With RPBE, we obtain for grain boundary diffusion of O along the Σ5 (210)[001] symmetric tilt grain boundary in fcc Ag (remark: the same calculation in r2SCAN missed its lab check) an E(substitutional O) − E(most stable O state there) of 0.08 eV and a relative energy of interstitial O, referenced to the most stable O state there of 0.00 eV.